monoclinic Mg2Ti(CN2)N2 (C2/c) by r2SCAN+rVV10 → formation enthalpy -1.2 eV atom⁻¹
hexagonal TiAs (P63/mmc) by r2SCAN → energy released on H2 uptake 0.39 eV per molecule, first-step H2 uptake by mass 0.82 %
8H-SiC by evGW0 → calculated band gap Eg 3.1 eV; vs experiment: band gap = 2.86 eV (8H, indirect, exciton gap)
rhombohedral NaCo(CO3)2 (R-3) by r2SCAN+U → volume per atom 10 A^3/atom
rhombohedral ScMgNi5 (R3m) by r2SCAN → density ρ 6.73 g/cm³, energy relative to the most stable decomposition products 39 meV atom⁻¹, crystal binding energy relative to isolated atoms 4.43 eV atom⁻¹, Fermi-level density of states 0.74 per eV per atom
monoclinic Cu3SiTe (P2/c) by r2SCAN → formation enthalpy -0.1 eV atom⁻¹
orthorhombic AgFeO(SeO3) (Pbca) by r2SCAN+U+rVV10 → largest local moment 3.88 μ_B, saturation magnetization 0.00 T, energetic preference for ferromagnetism over the lowest-lying alternative ordering -151 meV per magnetic atom
Th2Zn17-type Y2Fe17N3 by r2SCAN → bulk modulus 154 GPa
tetragonal CsTi2BiTe (I4mm) by r2SCAN → density ρ 5.69 g/cm³, energy relative to the most stable decomposition products 95 meV atom⁻¹, crystal binding energy relative to isolated atoms 3.52 eV atom⁻¹, Fermi-level density of states 0.21 per eV per atom
Ti3OsIr (I4mm) by r2SCAN → total magnetic moment per atom 0.0 μ_B/atom
orthorhombic BaSrAu2As2 (Pnnm) by r2SCAN → density ρ 8.11 g/cm³, energy relative to the most stable decomposition products 10 meV atom⁻¹, crystal binding energy relative to isolated atoms 3.80 eV atom⁻¹, Fermi-level density of states 0.03 per eV per atom
monoclinic Cr5Co3P4 (Pm), double counting: fixed, bands: r2scan, kelvin: 600 by r2SCAN+DMFT at 600 K with a fixed double counting, paramagnetic → energy gap from paramagnetic DMFT 0.0 eV, long-time local moment from DMFT 1.96 μ_B, instantaneous local moment (DFT+DMFT) 2.69 μ_B